- Hf3SiO8 (space group P-43m): DFT-r2SCAN ⟨V_Bader⟩(Hf) 9.7 Å3, ⟨V_Bader⟩(Si) 2.8 Å3, ⟨V_Bader⟩(O) 11.6 Å3
- SnVO4 (space group Cmmm): r2SCAN+U ⟨V_Bader⟩(Sn) 9.7 Å3, ⟨V_Bader⟩(V) 7.0 Å3, ⟨V_Bader⟩(O) 12.2 Å3
- Sc₂HfCo₃ (space group P-3m1, #164): DFT-r2SCAN ⟨V_Bader⟩(Sc) 10.5 Å3, ⟨V_Bader⟩(Hf) 14.6 Å3, ⟨V_Bader⟩(Co) 19.2 Å3
- Sc2Mg2Ag2AuTl (space group P-4m2): DFT-r2SCAN ⟨V_Bader⟩(Sc) 11.8 Å3, ⟨V_Bader⟩(Mg) 6.3 Å3, ⟨V_Bader⟩(Ag) 27.1 Å3, ⟨V_Bader⟩(Au) 32.5 Å3, ⟨V_Bader⟩(Tl) 33.3 Å3
- ScAgAuZn (space group F-43m, #216): DFT-r2SCAN ⟨V_Bader⟩(Sc) 10.6 Å3, ⟨V_Bader⟩(Ag) 20.0 Å3, ⟨V_Bader⟩(Au) 24.4 Å3, ⟨V_Bader⟩(Zn) 14.3 Å3
- C₁₀H₁₇N₇O₂ (space group P-1, #2): r2SCAN+rVV10 ⟨V_Bader⟩(C) 8.3 Å3, ⟨V_Bader⟩(H) 6.2 Å3, ⟨V_Bader⟩(O) 15.7 Å3, ⟨V_Bader⟩(N) 12.3 Å3
- beta-diniobium carbide: DFT-r2SCAN ⟨V_Bader⟩(Nb) 15.3 Å3, ⟨V_Bader⟩(C) 11.6 Å3
- C₁₄H₄₀Si₆ (space group P-1, #2): r2SCAN+rVV10 ⟨V_Bader⟩(Si) 4.8 Å3, ⟨V_Bader⟩(C) 14.7 Å3, ⟨V_Bader⟩(H) 7.5 Å3
- Zr3RuRh2 (space group P4/mmm): DFT-r2SCAN ⟨V_Bader⟩(Zr) 13.4 Å3, ⟨V_Bader⟩(Ru) 21.8 Å3, ⟨V_Bader⟩(Rh) 21.6 Å3
- SrPtF₅ (space group C2/c, #15): DFT-r2SCAN ⟨V_Bader⟩(Sr) 17.6 Å3, ⟨V_Bader⟩(Pt) 14.9 Å3, ⟨V_Bader⟩(F) 16.4 Å3
- Zn₄Al₃ (space group C2/m, #12): DFT-r2SCAN ⟨V_Bader⟩(Zn) 17.1 Å3, ⟨V_Bader⟩(Al) 14.2 Å3
- La₂MnRhO₆ (space group C2/m, #12): r2SCAN+U ⟨V_Bader⟩(La) 17.6 Å3, ⟨V_Bader⟩(Mn) 7.5 Å3, ⟨V_Bader⟩(Rh) 11.5 Å3, ⟨V_Bader⟩(O) 11.5 Å3
- Cs₆WP₄ (space group P6₃mc, #186): r2SCAN+rVV10 ⟨V_Bader⟩(Cs) 39.4 Å3, ⟨V_Bader⟩(W) 17.8 Å3, ⟨V_Bader⟩(P) 38.9 Å3
- Li₂AgLaBr₆ (space group R3, #146): r2SCAN+rVV10 ⟨V_Bader⟩(Li) 3.9 Å3, ⟨V_Bader⟩(Ag) 21.2 Å3, ⟨V_Bader⟩(La) 22.1 Å3, ⟨V_Bader⟩(Br) 37.0 Å3
- LaAu₅Zn (space group I-4m2, #119): DFT-r2SCAN ⟨V_Bader⟩(La) 20.2 Å3, ⟨V_Bader⟩(Au) 20.8 Å3, ⟨V_Bader⟩(Zn) 12.8 Å3
- KN₂SO₂F₅ (space group P2₁/m, #11): r2SCAN+rVV10 ⟨V_Bader⟩(K) 19.1 Å3, ⟨V_Bader⟩(N) 9.0 Å3, ⟨V_Bader⟩(S) 3.5 Å3, ⟨V_Bader⟩(O) 14.0 Å3, ⟨V_Bader⟩(F) 13.7 Å3